antipolar Pbca phase of HfO<sub>2</sub>, clamped to the polar phase's (001) plane at 0% biaxial strain, in its own lowest orientation by r2SCAN+rVV10 → mean Bader charge on Hf atoms 2.73 e, mean Bader charge on O atoms -1.37 e